When Ba6Pd2N in P21/c is calculated with r2SCAN meta-GGA, the field gradient Vzz (N) is 0.82 ×10²¹ V/m², the field gradient's asymmetry (N) is 0.91, the quadrupole coupling size (N) is 0.404 MHz and the highest NQR line (N) is 0.395 MHz.